monoclinic AgAlSe₂O₈ (space group #12), Ge-for-Al substitution (Ge_Al), 1 out of 4 | PBEsol | substitutional energy: 4.97 eV
CdPSe₂S, Br-for-Se substitution (Br_Se) in a sheet, 1 out of 12 | HSE06 (remark: doubtful) | WF: 5.75 eV
alpha-Zn₃BPO₇, Cd-for-Zn substitution (Cd_Zn) (site 1 of 3), 1 out of 12 | vdW-DF3-opt1 | calculated largest gap near E_F: 3.099 eV | calculated E_gap (HOMO-LUMO): 3.099 eV
tetragonal Tl₂PdBr₄ (space group #123), neutral Br-on-Pd antisite defect (Br_Pd), simulation box of 28 atoms | HSE06 | calculated largest gap near E_F: 1.865 eV | calculated E_gap (HOMO-LUMO): 0.000 eV
monoclinic Fe₄CoPdNi₂ (space group #6), neutral Fe-on-Co antisite defect (Fe_Co) (site 2 of 2), simulation box of 48 atoms | r2SCAN | mean density of states in a window of roughly ±0.4 eV centred on E_F: 0.618 states/eV per atom | DOS spin polarization near E_F: -57.06 % | total spin magnetic moment of the cell: 94.12 μ_B | largest single-site spin moment (m_max): 3.188 μ_B
triclinic PdSiGe₂P₂ (space group #1) | r2SCAN | mean density of states in a window of roughly ±0.4 eV centred on E_F: 0.107 states/eV per atom | E_mix (ref. PdSi₃P₂ and PdGe₃P₂, both P1): 12.16 meV/atom
monoclinic ScAlNb₂O₈ (space group #8), neutral O vacancy defect (v_O) (site 8 of 8), 36-site supercell, all Δμ = 0 relative to the elemental phases | r2SCAN+D3(BJ) (remark: doubtful: it includes the strain energy of another functional's geometry) | defect formation enthalpy ΔH_f: 6.30 eV
triclinic YAu₈Al₄ (space group #2) | r2SCAN | mean density of states in a window of roughly ±0.4 eV centred on E_F: 0.323 states/eV per atom